Calculated properties

CaSb (R3m), (11-20) surface, 4.8 Å film by r2SCAN meta-GGA => surface energy 0.66 J/m²
Au5Ag6Cu (Immm), (001) surface, 18.1 Å film by DFT (PBEsol) => surface energy 1.13 J/m²
tetragonal BaRhIrSn2(100) surface (P4/nmm), 4.6 Å slab by r²SCAN+SOC (remark: doubtful: it includes the strain energy of another functional's geometry) => surface energy 0.82 J/m²
orthorhombic Au3Ag2In(100) surface (Pmmn), 4.8 Å slab by r2SCAN meta-GGA => surface energy 0.74 J/m²
tetragonal V4Al5(001) surface (I4/mmm), 5.3 Å slab by r²SCAN+rVV10 => surface energy 2.13 J/m²
trigonal ScRu3Sn2(10-10) surface (P-3m1), 11.7 Å slab by HSE06 hybrid DFT (remark: doubtful: it includes the strain energy of another functional's geometry) => surface energy 2.28 J/m²
monoclinic Mg7Zn2Al2(100) surface (C2/m), 10.6 Å slab by r²SCAN+rVV10 (remark: doubtful: it includes the strain energy of another functional's geometry) => surface energy 0.99 J/m²
tetragonal BaMgPF(100) surface (P4/nmm), 8.6 Å slab by HSE06 hybrid DFT => surface energy 0.80 J/m²
Au4Cu3 (I4/mmm), (100) surface, 7.3 Å film by WC (remark: doubtful: it includes the strain energy of another functional's geometry) => surface energy 1.64 J/m²
tetragonal Ag4TeSe5(110) surface (I4/m), 12.3 Å slab by r2SCAN meta-GGA => surface energy 0.41 J/m²
orthorhombic VRh5(010) surface (Cmmm), 11.2 Å slab by HSE06 hybrid DFT (remark: doubtful: it includes the strain energy of another functional's geometry) => surface energy 2.31 J/m²
CsNa2TaS4 (I-42m), (100) surface, 14.4 Å film by TM (remark: doubtful: it includes the strain energy of another functional's geometry) => surface energy 0.27 J/m²
orthorhombic Cd4ZnS4Se(010) surface (Imm2), 4.1 Å slab by PET-OMat-S (machine-learned potential) => surface energy 0.26 J/m²
hexagonal Mg4Pt2GaGe(11-20) surface (P-6m2), 6.5 Å slab by DFT (PBEsol) => surface energy 1.17 J/m²
tetragonal SrAu4ZnIn(100) surface (I-4m2), 7.1 Å slab by PET-OMAD-S (machine-learned potential) => surface energy 0.90 J/m²
L21 Rh2CuSn(110) surface, 4.3 Å slab by PET-OMat-S (machine-learned potential) => surface energy 1.49 J/m²